We ran r2SCAN+rVV10 on a (10-11) slab of Ag6Sn3Ge4Si3P12 (R3) (remark: may be polar) and found that its γ_surf is 1.00 J m-2.

We ran r2SCAN meta-GGA on the (10-17) surface of Hf3SiC4 (R3m) and found that its γ_surf is 1.60 J m-2.

When the (191) surface of Pd5Au2In2 (Cmcm) is calculated with r2SCAN meta-GGA, the γ_surf is 1.18 J m-2.

We ran r2SCAN+rVV10 on a (1 1 0) slab of La3BiSe3 (Pm-3m) (remark: may be polar) and found that its γ_surf is 0.90 J m-2.

We ran r2SCAN meta-GGA on a (2 1 1) slab of Sr4Ga10Sn13 (I-43m) and found that its γ_surf is 0.60 J m-2.

We ran r2SCAN meta-GGA on the (051) surface of Li2In3Ge3 (Imm2) and found that its γ_surf is 0.72 J m-2.

We ran r2SCAN+rVV10 on the (001) surface of Ni5SbTe2 (I4/mmm) (no spin) and found that its γ_surf is 0.25 J m-2.

When the (11-26) surface of Ba2La2MgTi3O12 (R-3) is calculated with r2SCAN meta-GGA, the γ_surf is 1.11 J m-2.

When a (1 0 0) slab of Be2PdSe2S (P-4m2) is calculated with r2SCAN meta-GGA (remark: may be polar), the γ_surf is 0.75 J m-2.

When a (01-12) slab of NaAl2GeAs (P3m1) is calculated with r2SCAN+rVV10, the γ_surf is 0.68 J m-2.

When a (1 1 1) slab of Be3CrN4 (P-43m) (NM calculation) is calculated with r2SCAN meta-GGA, the γ_surf is 1.64 J m-2.

When a (1 0 0) slab of In2O3 (C2/m) is calculated with r2SCAN meta-GGA, the γ_surf is 0.97 J m-2.

When a (1 0 -1) slab of Co6NiCuB4 (Pm) is calculated with r2SCAN meta-GGA, the γ_surf is 2.67 J m-2.

We ran r2SCAN meta-GGA on a (1 3 0) slab of BiSbO2S (Cmc21) and found that its γ_surf is 0.28 J m-2.

We ran r2SCAN meta-GGA on a (1 0 0) slab of Ge2B2As4O13 (Pba2) and found that its γ_surf is 0.11 J m-2.

When a (2 1 0) slab of K3BaHf2W2O12 (P-4m2) is calculated with r2SCAN+rVV10, the γ_surf is 1.47 J m-2.

When a (0001) slab of Zr6SiB11 (P-62m) is calculated with r2SCAN meta-GGA, the γ_surf is 2.95 J m-2.

When a (1 0 0) slab of Li2NiOsIr4 (Pmm2) (NM calculation) is calculated with r2SCAN meta-GGA, the γ_surf is 2.00 J m-2.

We ran r2SCAN meta-GGA on the (10-1) surface of Pt2SnO6 (P21/c) and found that its γ_surf is 1.84 J m-2.

We ran r2SCAN+rVV10 on a (1 1 -1) slab of In3AsS3 (Cm) and found that its γ_surf is 0.63 J m-2.

When a (1 1 0) slab of Lu2Ni2O7 (Fd-3m) (NM calculation) is calculated with r2SCAN+U, the γ_surf is 1.99 J m-2.

When a (0001) slab of NiZnAl4 (R-3m) (NM calculation) is calculated with DFT (PBEsol), the γ_surf is 1.16 J m-2.

We ran r2SCAN+rVV10 on a (1 1 0) slab of beta-NaFeO2-type ZnGeN2 (remark: may be polar) and found that its γ_surf is 2.18 J m-2.

We ran r2SCAN meta-GGA on the (21-2) surface of Sc7Ti4N12 (P-1) and found that its γ_surf is 1.27 J m-2.